DFT results

We ran PET-MAD-S 1.6 (machine-learned potential) on Al2Th3 (P4/mbm, No. 127) (+3% biaxial strain in the (001) plane) and found that its strain energy is 5.411 meV per atom and its mean in-plane stress σ_∥ (positive = tensile) is 1.475 GPa.
When AlAs2In (P3m1, No. 156) (+3.6% uniaxial strain along [0001]) is calculated with optB88-vdW (remark: doubtful: it includes the strain energy of another functional's geometry), the strain energy is -0.785 meV per atom.
When BiSb3Se4Te2 (Pm, No. 6) (+3% biaxial strain in the (001) plane) is calculated with PBE+D3, the strain energy is 11.87 meV per atom and the mean in-plane stress σ_∥ (positive = tensile) is 2.040 GPa.
We ran PET-OMat-S (machine-learned potential) on AlGa6Sb7 (R3m, No. 160) (+0.8% uniaxial strain along [0001]) and found that its strain energy is 0.496 meV per atom and its uniaxial normal stress (compression negative) is 0.685 GPa.
When Cl3ILiNa3 (R3m, No. 160) (+2% biaxial strain in the (0001) plane) is calculated with SevenNet-l3i5+D3(BJ) (machine-learned potential), the strain energy is 2.511 meV per atom and the mean in-plane stress σ_∥ (positive = tensile) is 0.850 GPa.
We ran SevenNet-l3i5 (machine-learned potential) on Au4Li (R-3m, No. 166) (-0.5% biaxial strain in the (0001) plane) and found that its strain energy is 0.511 meV per atom and its mean in-plane stress σ_∥ (positive = tensile) is -0.998 GPa.
When demicheleite-(I) (BiSI) (Pnma) (-3% uniaxial strain along [100]) is calculated with DFT-LDA, the strain energy is 3.939 meV per atom and the uniaxial normal stress (compression negative) is -1.486 GPa.
We ran GFN1-xTB (tight binding) on CN3Ti4 (P4/mmm, No. 123) (+2% uniaxial strain along [001]) and found that its strain energy is 3.727 meV per atom and its uniaxial normal stress (compression negative) is 5.716 GPa.
When Pb3S2Se (P-3m1, No. 164) (+1.5% uniaxial strain along [0001], other dimensions held) is calculated with DFT (PBEsol), the strain energy is 1.446 meV per atom and the uniaxial normal stress (compression negative) is 1.219 GPa.
We ran DFT (PBEsol) on In2Ga3As5 (R3m) (+2% biaxial strain in the (0001) plane) and found that its strain energy is 7.577 meV per atom and its mean in-plane stress σ_∥ (positive = tensile) is 2.435 GPa.
We ran DFT (r2SCAN) on GeHf2 (I4/mcm, No. 140) (+3% biaxial strain in the (100) plane) (remark: doubtful) and found that its strain energy is 30.28 meV per atom.
When Sr2AsF (P4/mmm) (-3% biaxial strain in the (001) plane, other dimensions held) is calculated with SevenNet-l3i5 (machine-learned potential), the strain energy is 18.19 meV per atom and the mean in-plane stress σ_∥ (positive = tensile) is -3.977 GPa.